Calculated properties

According to r²SCAN, CaNi₂Zn₄ [I4/mmm, no. 139] has an interband imaginary permittivity ε″ at 0.5 eV of 80, an interband imaginary permittivity ε″ at 0.75 eV of 40, an interband imaginary permittivity ε″ at 1 eV of 28, an interband imaginary permittivity ε″ at 1.25 eV of 19, an interband imaginary permittivity ε″ at 1.5 eV of 15 and an interband imaginary permittivity ε″ at 2 eV of 12.
According to r²SCAN, Ba₃Rh₂Zn₄ [C2/m, no. 12] has an interband imaginary permittivity ε″ at 0.5 eV of 64, an interband imaginary permittivity ε″ at 0.75 eV of 37, an interband imaginary permittivity ε″ at 1 eV of 26, an interband imaginary permittivity ε″ at 1.25 eV of 22, an interband imaginary permittivity ε″ at 1.5 eV of 20 and an interband imaginary permittivity ε″ at 2 eV of 16.
According to r²SCAN, Pd₃Sn₂ [Ibam, no. 72] has an interband imaginary permittivity ε″ at 0.5 eV of 121, an interband imaginary permittivity ε″ at 0.75 eV of 56, an interband imaginary permittivity ε″ at 1 eV of 37, an interband imaginary permittivity ε″ at 1.25 eV of 32, an interband imaginary permittivity ε″ at 1.5 eV of 22 and an interband imaginary permittivity ε″ at 2 eV of 16.
According to r²SCAN, Ba₂B₁₂H₁₂ [Fm3̄, no. 202] has an interband imaginary permittivity ε″ at 0.5 eV of 15, an interband imaginary permittivity ε″ at 0.75 eV of 8.4, an interband imaginary permittivity ε″ at 1 eV of 7.4, an interband imaginary permittivity ε″ at 1.25 eV of 10, an interband imaginary permittivity ε″ at 1.5 eV of 3.8 and an interband imaginary permittivity ε″ at 2 eV of 1.4.
At the r²SCAN level, SrPdO(PO₄) [C2/c, no. 15] shows an interband imaginary permittivity ε″ at 3 eV of 2.8 and an interband imaginary permittivity ε″ at 5 eV of 0.83.
According to r²SCAN, Sr2Ir3Sn [R-3m] has an interband imaginary permittivity ε″ at 0.5 eV of 78, an interband imaginary permittivity ε″ at 0.75 eV of 69, an interband imaginary permittivity ε″ at 1 eV of 47, an interband imaginary permittivity ε″ at 1.25 eV of 38, an interband imaginary permittivity ε″ at 1.5 eV of 32 and an interband imaginary permittivity ε″ at 2 eV of 17.
According to r²SCAN, Ti₆Rh₂N [P2₁/c, no. 14] has an interband imaginary permittivity ε″ at 0.5 eV of 59, an interband imaginary permittivity ε″ at 0.75 eV of 49, an interband imaginary permittivity ε″ at 1 eV of 37, an interband imaginary permittivity ε″ at 1.25 eV of 31, an interband imaginary permittivity ε″ at 1.5 eV of 24 and an interband imaginary permittivity ε″ at 2 eV of 18.
At the r²SCAN level, NbFe₂Pt₃ [P4/mmm, no. 123] shows an interband imaginary permittivity ε″ at 3 eV of 18 and an interband imaginary permittivity ε″ at 5 eV of 8.2.
At the r²SCAN level, RuIr₃Ga₄ [Pmmm, no. 47] shows an interband imaginary permittivity ε″ at 3 eV of 13 and an interband imaginary permittivity ε″ at 5 eV of 7.0.
At the r²SCAN level, HfCu₄Be [R3m, no. 160] shows an interband imaginary permittivity ε″ at 3 eV of 13 and an interband imaginary permittivity ε″ at 5 eV of 7.8.
According to r2SCAN+rVV10, La₅SnSe₄ [I4/m, no. 87] has an interband imaginary permittivity ε″ at 0.5 eV of 20, an interband imaginary permittivity ε″ at 0.75 eV of 6.1, an interband imaginary permittivity ε″ at 1 eV of 2.8, an interband imaginary permittivity ε″ at 1.25 eV of 2.5, an interband imaginary permittivity ε″ at 1.5 eV of 5.2 and an interband imaginary permittivity ε″ at 2 eV of 6.6.
According to r²SCAN, Nb₅Rh₄Cu [P4/mmm, no. 123] has an interband imaginary permittivity ε″ at 0.5 eV of 109, an interband imaginary permittivity ε″ at 0.75 eV of 54, an interband imaginary permittivity ε″ at 1 eV of 30, an interband imaginary permittivity ε″ at 1.25 eV of 24, an interband imaginary permittivity ε″ at 1.5 eV of 24 and an interband imaginary permittivity ε″ at 2 eV of 31.
At the r²SCAN level, Sc₃CoRu₂Sn₃ [P6̄2m, no. 189] shows an interband imaginary permittivity ε″ at 3 eV of 17 and an interband imaginary permittivity ε″ at 5 eV of 9.2.
At the r²SCAN level, Rh₇Te [Fm3̄m, no. 225] shows an interband imaginary permittivity ε″ at 0.5 eV of 103, an interband imaginary permittivity ε″ at 0.75 eV of 95, an interband imaginary permittivity ε″ at 1 eV of 66, an interband imaginary permittivity ε″ at 1.25 eV of 57, an interband imaginary permittivity ε″ at 1.5 eV of 55 and an interband imaginary permittivity ε″ at 2 eV of 35.
At the r²SCAN level, Ca₂Ni₄GaAs₃ [P4̄m2, no. 115] shows an interband imaginary permittivity ε″ at 3 eV of 5.6 and an interband imaginary permittivity ε″ at 5 eV of 7.9.
According to r²SCAN, Os₂B₃ [P6₃/mmc, no. 194] has an interband imaginary permittivity ε″ at 3 eV of 13 and an interband imaginary permittivity ε″ at 5 eV of 18.
At the r²SCAN level, Mg5Pd6Cu [Immm] shows an interband imaginary permittivity ε″ at 3 eV of 7.1 and an interband imaginary permittivity ε″ at 5 eV of 4.5.
According to r²SCAN, VRu₃ [Pmm2, no. 25] has an interband imaginary permittivity ε″ at 0.5 eV of 173, an interband imaginary permittivity ε″ at 0.75 eV of 117, an interband imaginary permittivity ε″ at 1 eV of 78, an interband imaginary permittivity ε″ at 1.25 eV of 56, an interband imaginary permittivity ε″ at 1.5 eV of 48 and an interband imaginary permittivity ε″ at 2 eV of 47.
At the r2SCAN+rVV10 level, PaHSeI [R3m, no. 160] shows an interband imaginary permittivity ε″ at 3 eV of 4.3 and an interband imaginary permittivity ε″ at 5 eV of 4.7.
At the r²SCAN level, BaScO3 [Pm-3m] shows an interband imaginary permittivity ε″ at 0.5 eV of 17, an interband imaginary permittivity ε″ at 0.75 eV of 3.5, an interband imaginary permittivity ε″ at 1 eV of 1.0, an interband imaginary permittivity ε″ at 1.25 eV of 0.32, an interband imaginary permittivity ε″ at 1.5 eV of 1.0 and an interband imaginary permittivity ε″ at 2 eV of 1.3.
At the r²SCAN level, HfPt9Al2 [P4/mmm] shows an interband imaginary permittivity ε″ at 3 eV of 20 and an interband imaginary permittivity ε″ at 5 eV of 9.2.
According to r²SCAN, La2Pd4CuP3 [P-4m2] has an interband imaginary permittivity ε″ at 0.5 eV of 54, an interband imaginary permittivity ε″ at 0.75 eV of 34, an interband imaginary permittivity ε″ at 1 eV of 21, an interband imaginary permittivity ε″ at 1.25 eV of 13, an interband imaginary permittivity ε″ at 1.5 eV of 17 and an interband imaginary permittivity ε″ at 2 eV of 12.
At the r²SCAN level, EuCd [Pm-3m] shows an interband imaginary permittivity ε″ at 0.5 eV of 53, an interband imaginary permittivity ε″ at 0.75 eV of 44, an interband imaginary permittivity ε″ at 1 eV of 30, an interband imaginary permittivity ε″ at 1.25 eV of 22, an interband imaginary permittivity ε″ at 1.5 eV of 12 and an interband imaginary permittivity ε″ at 2 eV of 9.4.
According to r²SCAN, Nb₄Pd₄Pt₃ [C2/m, no. 12] has an interband imaginary permittivity ε″ at 0.5 eV of 81, an interband imaginary permittivity ε″ at 0.75 eV of 56, an interband imaginary permittivity ε″ at 1 eV of 45, an interband imaginary permittivity ε″ at 1.25 eV of 39, an interband imaginary permittivity ε″ at 1.5 eV of 30 and an interband imaginary permittivity ε″ at 2 eV of 21.
According to r²SCAN, Yb₂YSbO₆ [P2₁/c, no. 14] has an interband imaginary permittivity ε″ at 3 eV of 0.58 and an interband imaginary permittivity ε″ at 5 eV of 0.96.
According to r²SCAN, Pd₃Ga₂S₂ [R3̄m, no. 166] has an interband imaginary permittivity ε″ at 3 eV of 8.9 and an interband imaginary permittivity ε″ at 5 eV of 6.4.
At the r²SCAN level, Ca₃Ni₇Zn₂ [R3̄m, no. 166] shows an interband imaginary permittivity ε″ at 3 eV of 8.1 and an interband imaginary permittivity ε″ at 5 eV of 4.9.
At the r²SCAN level, CaPd₄Si₂ [P4₂/mnm, no. 136] shows an interband imaginary permittivity ε″ at 3 eV of 8.3 and an interband imaginary permittivity ε″ at 5 eV of 5.2.
At the r²SCAN level, Pt₃Al [P4/mbm, no. 127] shows an interband imaginary permittivity ε″ at 3 eV of 16 and an interband imaginary permittivity ε″ at 5 eV of 6.7.
At the r²SCAN level, Mg₈AuZn₂ [C2/m, no. 12] shows an interband imaginary permittivity ε″ at 0.5 eV of 97, an interband imaginary permittivity ε″ at 0.75 eV of 49, an interband imaginary permittivity ε″ at 1 eV of 40, an interband imaginary permittivity ε″ at 1.25 eV of 53, an interband imaginary permittivity ε″ at 1.5 eV of 50 and an interband imaginary permittivity ε″ at 2 eV of 20.
At the r²SCAN level, Sc₄MgRhGa₂ [R3̄m, no. 166] shows an interband imaginary permittivity ε″ at 0.5 eV of 41, an interband imaginary permittivity ε″ at 0.75 eV of 36, an interband imaginary permittivity ε″ at 1 eV of 25, an interband imaginary permittivity ε″ at 1.25 eV of 21, an interband imaginary permittivity ε″ at 1.5 eV of 20 and an interband imaginary permittivity ε″ at 2 eV of 21.
According to r²SCAN, Ba₂In₅Ge₃ [P4̄m2, no. 115] has an interband imaginary permittivity ε″ at 0.5 eV of 45, an interband imaginary permittivity ε″ at 0.75 eV of 37, an interband imaginary permittivity ε″ at 1 eV of 42, an interband imaginary permittivity ε″ at 1.25 eV of 37, an interband imaginary permittivity ε″ at 1.5 eV of 28 and an interband imaginary permittivity ε″ at 2 eV of 23.